amorphous Al₂O₃ with 7.2 OH/nm², reaction C2H5S* + H* → EtSH at a full inhibitor layer of ethanethiol (bound by EtSH + OH* → C2H5S* + H2O; 4.5 per nm²), 1.11 nm² supercell by transition-state theory on optB88-vdW//r2SCAN+rVV10 (remark: r2SCAN+rVV10 missed its lab check on layers' densities and losses; an unconfirmed saddle; one patch of a glass that a learned potential made; the slab has a lower form; with estimated vibrations) → base-10 logarithm of the per-site net rate in s⁻¹ at 150 °C, assuming no competing reactions -5.4, base-10 logarithm of the per-site net rate in s⁻¹ at 250 °C, assuming no competing reactions -1.0, base-10 logarithm of the per-site net rate in s⁻¹ at 350 °C, assuming no competing reactions 1.9, base-10 logarithm of the per-site net rate in s⁻¹ at 450 °C, assuming no competing reactions 3.9
otherwise H-passivated Si(001)-(2×1) surface, band of the umbrella of SiH3 bonded to Ge (one mode per cell) at the reacting site after the step SiH4(g) → SiH3* + H* (at the two atoms of one dimer (bare Ge and bare Ge)), cell area 2.4 nm² by rev-vdW-DF2 (remark: not checked against measurements; the product may have lower forms) → IR band intensity per simulation cell (electric field along the surface normal) 130 km/mol
gaseous Ni(CO)(PH3), name: carbonyl(phosphine)nickel by binary-encounter-Bethe (BEB) theory on Hartree-Fock orbitals with an ωB97M-V threshold (remark: not checked against measurements; its ionization threshold is unsure; Hartree-Fock's electronic state may differ from DFT's) → electron-impact total ionization cross section (TICS) at 50 eV 9.72 Å², electron-impact total ionization cross section (TICS) at 70 eV 10.6 Å², electron-impact total ionization cross section (TICS) at 100 eV 10.8 Å², electron-impact total ionization cross section (TICS) at 200 eV 9.39 Å², electron-impact total ionization cross section (TICS) at 500 eV 6.12 Å², electron-impact total ionization cross section (TICS) at 1000 eV 3.91 Å²
bare W(110), reaction Mo(C6H6)2 → Mo(C6H6)* + C6H6*, 1.13 nm² cell, gas at 10 Pa by transition-state theory on r2SCAN+rVV10 (remark: this method missed its lab check on sticking probabilities; a higher saddle may lie on the way; crowded by its periodic images; the adsorbed molecule has a nearly broken bond; with estimated vibrations) → log10 of the forward prefactor in s⁻¹ at 250 °C, with the adsorbed state as the initial state 13.8, log10 of the rate constant from the adsorbed state in s⁻¹ at 250 °C -1.0
reaction Mo((CH3)3CNH2)N* → MoN* + (CH3)3CNH2* on Mo/N-terminated β-Mo2N(001) by rev-vdW-DF2 (remark: this method missed its lab check; the saddle has no imaginary mode on a rigid slab; an earlier saddle may be higher; the saddle is mainly another motion than the bond's breaking) → forward activation barrier from the adsorbed reactant 0.50 eV
clean (110) surface of tungsten in comparison with amorphous SiO₂ bearing 4.1 OH per square nanometer, initial uptake of (cyclopentadienyl)tris(dimethylamido)hafnium after the inhibitor iodoethane (100 Pa; a layer with a one-molecule gap in each cell wherever it stays), at 10 Pa precursor by transition-state theory on rev-vdW-DF2//r2SCAN+rVV10 (no better than guessing on published processes) (remark: this method missed its lab check on sticking probabilities; first steps on ideal surfaces, not a film's selectivity; one patch of a glass that a learned potential made; the slab has a lower form; this approach missed its lab check on selectivity; uptake on W(110) is rough) → lg of the substrate-to-substrate uptake rate ratio, W(110) divided by SiO₂, T = 150 °C -5.0, lg of the substrate-to-substrate uptake rate ratio, W(110) divided by SiO₂, T = 250 °C -6.1, lg of the substrate-to-substrate uptake rate ratio, W(110) divided by SiO₂, T = 350 °C -6.9
GaAs in F-43m, S on As's site at the intrinsic stacking fault on (111), charge +1 by HSE06 on r2SCAN geometries (VASP) (remark: not checked against measurements; uncertain by about 0.005 eV from the potential step across the fault) → dopant segregation energy at the site closest to the fault plane, taken from the side of the polar fault with the lower dopant energy, negative values meaning segregation is favored -0.016 eV
trisilylamine adsorbed on bare θ-TaN(0001), ending in Ta, not dissociated, surface concentration 1.12E14 cm-2 by r2SCAN+rVV10 (remark: the surface is metastable, as it has a lower form; at best metastable, as a reacted form is lower in r2SCAN+rVV10) → deformation energy of the surface 0.12 eV, distortion energy of the adsorbate, E_dist,ads 4.66 eV, adsorbate-surface interaction energy relative to the deformed fragments -12.74 eV, E_ads,nl (nonlocal dispersion part of the adsorption energy) -0.79 eV
amorphous mixed oxide of indium, gallium and zinc in the atomic proportions 2:1:1, Ga atom (neighbours O at 1.86, 1.87, 1.91, 1.92 and 2.18 Å; nearest metal Zn at 2.85 Å; 2.5 Å from the defect) at interstitial H (charge +1; as a hydroxyl; nearest metals Zn at 2.4 Å, Ga at 2.5 Å, In at 2.6 Å, In at 2.7 Å and In at 2.7 Å) by HSE06 ΔSCF on r2SCAN geometries (remark: not checked against measurements; a learned potential made the glass; without the cell's charged background, about 0.2 eV higher per unit of positive charge) → XPS chemical shift ΔEb of the Ga 2p level relative to its mean in the defect-free film 0.08 eV
substitutional N at the O site in amorphous Ga₂O₃, O site originally coordinated by three Ga at 1.79, 1.86 and 1.98 Å, Fermi level at the CBM, relative to ½N₂ and ½O₂ by r²SCAN (remark: a learned potential made the glass; not checked against measurements, and a related check on crystals missed; one site in one model) → charged-state formation energy (q = +1) 6.74 eV, charged-state formation energy (q = -1) 3.70 eV
lone Rh adatom at an A-type step edge on the Rh(111) surface by transition-state theory on PBEsol (remark: the same calculation in r2SCAN+rVV10 missed its lab check on barriers; only a scale, as the barrier is under 3 kT) → Γ_hop per path on the terrace at 400 °C 1.2e+11 s⁻¹
gas-phase reaction GaMe2(CF3) → GaMe2 + CF3 by a collision-limit estimate on PBE0-D3(BJ) (remark: not checked against measurements) → upper bound on log10(k∞/s⁻¹) at 200 °C -15.4, upper bound on log10(k∞/s⁻¹) at 300 °C -9.6, upper bound on log10(k∞/s⁻¹) at 400 °C -5.5